Q: What does DFT-PBE give for hexagonal PtAu(11-20) [P-6m2, no. 187] (12.5 Å film)?
A: The density of states within about 0.2 eV of the Fermi level is 0.602 states/eV per atom.

Task: estimate the DFT (LDA) result for hexagonal WMo2C3(11-20) [P-6m2, no. 187] (4.3 Å film).
Answer: density of states within about 0.2 eV of the Fermi level 0.707 states/eV per atom

Task: estimate the DFT-PBEsol result for a (001) thin film of Sn (about 9 Å thick, with As for the outermost Sn).
Answer: density of states within about 0.2 eV of the Fermi level 0.634 states/eV per atom

Task: estimate the r²SCAN+rVV10 result for B1 ZrN(001) (20.5 Å film).
Answer: density of states within about 0.2 eV of the Fermi level 0.335 states/eV per atom

Q: What does DFT-PBE give for rhombohedral HfZrN2 [R-3m, no. 166]?
A: The density of states within about 0.2 eV of the Fermi level is 0.307 states/eV per atom and the mean Fermi velocity is 8.504 10⁵ m/s.

Task: estimate the PBE+D3(BJ) result for a nanosheet of monoclinic HfZrSe2Te2 [P2/m, no. 10] (2 layers).
Answer: density of states within about 0.2 eV of the Fermi level 0.199 states/eV per atom

Q: What does DFT-PBE give for rhombohedral RhPt(10-10) [R-3m, no. 166] (5.5 Å film)?
A: The density of states within about 0.2 eV of the Fermi level is 1.805 states/eV per atom.

Q: What does revPBE give for orthorhombic TiMo(010) [Cmmm, no. 65] (9.2 Å film)?
A: The density of states within about 0.2 eV of the Fermi level is 1.256 states/eV per atom.